DFT results

Q: What does r2SCAN give for TaHfGdO<sub>6</sub> (space group Pna2<sub>1</sub>, no. 33) (remark: the magnetic order is undecided)?
A: The magnetic moment per atom is 0.00 μB/atom.